Calculated properties

DFT (r2SCAN) predicts that Cu2MgGeSe4 (I-42m) (face: (0 0 1)) has a surface energy γ of the (001) face with its energetically favored termination of 0.33 J/m².
r2SCAN+rVV10 predicts that rock salt ScBi (Fm-3m) has a ρ_calc of 7.88 g/cm3, a formation energy ΔEcp relative to the most competing phases of 6 meV atom⁻¹, an E_coh of 4.24 eV per atom and a DOS at the Fermi level of 0.16 per eV per atom.
DFT-PBEsol gives NaScZr2N4 (R-3m) an enthalpy of formation of -1.63 eV per atom.
hybrid DFT (HSE06) gives chudobaite Mg5(HAsO4)2(AsO4)2·10H2O a theoretical band gap of 6.18 eV.
DFT (r2SCAN) predicts that Gd8AgGa7O24 (P-1) (remark: the magnetic order is undecided) has a max. atomic moment of 6.87 μB, a magnetization of 0.00 T and an energy of the lowest non-ferromagnetic order relative to the ferromagnetic state of -2 meV per magnetic atom.
DFT (r2SCAN) gives Sc6C4O (C2/m) an enthalpy of formation of -1.14 eV per atom.
DFT (r2SCAN) gives BeCN2 (Pnma) an average volume per atom of 9.5 Å³ per atom.
DFT (r2SCAN) predicts that Hf4Ti3In2PbB6N2 (P3m1) has an enthalpy of formation of -1.01 eV per atom.
DFT (LDA) gives Mo4Be3B5 (P6_3/mmc) a ρ_calc of 7.30 g/cm3, a formation energy ΔEcp relative to the most competing phases of 31 meV atom⁻¹ and a DOS at the Fermi level of 0.29 per eV per atom.
DFT (r2SCAN) gives Ag3Po2 (Pmma) an average volume per atom of 26.2 Å³ per atom.
DFT (r2SCAN) gives TaIr3Pd2 (P-3m1) an incompressibility of 277 GPa.
DFT (r2SCAN) gives LaMgZnTaO6 (P4_2/n) a formation energy ΔEcp relative to the most competing phases of 35 meV atom⁻¹.
HSEsol gives Y7Cu16Sc8AsTe32 (Cm) an average volume per atom of 26.4 Å³ per atom.
r2SCAN+U gives HgCr2O7 (P21) a G-modulus of 8 GPa and an E of 18 GPa.
DFT (r2SCAN) predicts that the (001) surface of Zr2TaCN2 (I4/mmm) has a surface energy σ of 1.16 J/m².
r2SCAN+rVV10 predicts that Bi4As8O17 (Pc) has an average volume per atom of 15.6 Å³ per atom.
DFT (r2SCAN) predicts that the (105) surface of CaPd2As2 (I4/mmm) has a work function of 3.68 eV.
hybrid DFT (HSE06) predicts that Cu2Ga3Al3TeS9 (P1) has a theoretical band gap of 2.89 eV.
DFT (r2SCAN) predicts that Pd2CuAg (P4/mmm) has an average volume per atom of 14.6 Å³ per atom.
hybrid DFT (HSE06) predicts that Ba3Zn2(BO3)3F (Pnma) has an enthalpy of formation of -2.65 eV per atom.
a search for surface states (r2SCAN+rVV10) gives GaAlSb2 (P-4m2) (remark: may differ on a face or cut of like energy) a theoretical extent of unoccupied surface states into the band gap of 0.02 eV, a theoretical intrusion of filled surface bands into the bulk gap of 0.00 eV and a theoretical portion of the bandgap spanned by surface states of 0.02 eV.
r2SCAN+rVV10 gives Li7O2F3 (I4/mmm) a ρ_calc of 1.98 g/cm3, a formation energy ΔEcp relative to the most competing phases of 211 meV atom⁻¹ and an E_coh of 4.03 eV per atom.
DFT (r2SCAN) gives RaHfSe3 (C2/m) a ρ_calc of 7.15 g/cm3, a formation energy ΔEcp relative to the most competing phases of -16 meV atom⁻¹ and an E_coh of 4.97 eV per atom.
DFT (r2SCAN) gives the point defect H_i in PdInSb (P4_2/mmc) a single-atom hydrogen binding energy in the host of -0.73 eV, a relaxation volume of one H interstitial of 6.3 Å^3 and a Δμ_tot of the cell upon incorporation of a single H atom of 0.00 μB.
DFT (r2SCAN) predicts that MnCo3Al2 (P4/mmm) has a G-modulus of 124 GPa and an E of 304 GPa.
DFT (r2SCAN) gives TiSn4Ge3O12 (R-3) a high-frequency dielectric constant ε∞ (r2SCAN) of 4.39.
DFT (r2SCAN) gives KCuHfS3 (P2_1/m) a G-modulus of 26 GPa and an E of 64 GPa.
r2SCAN+rVV10 gives Cs4PtSn9 (Cmme) a ρ_calc of 4.88 g/cm3, a formation energy ΔEcp relative to the most competing phases of 49 meV atom⁻¹ and an E_coh of 3.21 eV per atom.
hybrid DFT (HSE06) predicts that Sn2O3 (R3m) has an average volume per atom of 13.8 Å³ per atom.
r2SCAN+U gives Ni10Co5O16 (C2) a net magnetization of 0.10 μB/atom.
r2SCAN+rVV10 gives RbGaGe (P4/nmm) a net magnetization of 0.00 μB/atom.
r2SCAN+U gives the (0001) surface of Mo2O3 (R-3c) a VBM depth below vacuum of 4.66 eV.